DFT results

According to HISS, Al₄CoPt₂ (P4/mmm) has a magnetization M of 0.2 μ_B/atom.